First-principles data

ωB97M-V/SMD//B3LYP-D4 with no outer waters run on [Cu(C2H7NO)(OH)(H2O)2]⁺(aq), square pyramidal, doublet, ligand bound by 1 alcohol OH and 1 amine N, protonated at coordinated alcohol O; ligand, in any protonation state: ethanolamine finished: Wiberg bond index (WBI) for Cu–N(amine) = 0.23, Wiberg bond order from Cu to the ligand's alcohol OH = 0.15, Wiberg index for the copper–hydroxide bond = 0.33, lowest Cu–O(H2O) WBI = 0.07, largest Wiberg index between copper and any aqua ligand = 0.15
ωB97M-V/SMD//B3LYP-D4 with no outer waters run on [Cu(CH5N)(H2O)5]²⁺(aq), octahedral, doublet, ligand bound by 1 amine N; ligand, in any protonation state: methylamine finished: Wiberg bond index (WBI) for Cu–N(amine) = 0.31, lowest Cu–O(H2O) WBI = 0.07, largest Wiberg index between copper and any aqua ligand = 0.17